Simulation summary

## La3Pd2Ge3 in Cmcm
r²SCAN results
plasma frequency ω<sub>p</sub>: 2.05 eV
RMS Fermi velocity: 3.08 ×10⁵ m/s
interconnect figure of merit ρλ: 38.7 ×10⁻¹⁶ Ω m²
minimum plasma frequency: 1.19 eV
largest intraband plasma frequency: 2.73 eV
best-axis ρλ: 24.4 ×10⁻¹⁶ Ω m²